First-principles data

| formula | system | method | remark | result |
|---|---|---|---|---|
| vacant O site near the boundary between non-crystalline Al₂O₃ and non-crystalline InGa₃Zn₂O₈ | 2.0 Å into the a-Al₂O₃ from interface 1 | r²SCAN | one site in one model; one charge is only metastable; the defect moves or rebonds away from this site; an unsure charge correction; a lower structure may be missing; the same calculation in HSE06 missed its lab check | E(+2/+1) − EV, with EV of amorphous InGa₃Zn₂O₈ 3.86 eV; E(+2/0) − EV, with EV of amorphous InGa₃Zn₂O₈ 2.76 eV |
| interstitial O near the interface of amorphous HfO2 on amorphous InGa3Zn2O8 | 0.0 Å into the amorphous HfO2 from interface 2, bonded to 2 O at charge +2, bonded to 2 Hf + 1 In + 1 Zn at charge -2 | r²SCAN | one site in one model; a metastable level in HSE06; the glass itself may hold the carrier; includes a wider rearrangement of the stack; the defect moves or rebonds away from this site; not converged with the cell's size; the same calculation in HSE06 missed its lab check | E(0/-1) − EV, with EV of amorphous InGa₃Zn₂O₈ 0.94 eV; E(-1/-2) − EV, with EV of amorphous InGa₃Zn₂O₈ 0.64 eV |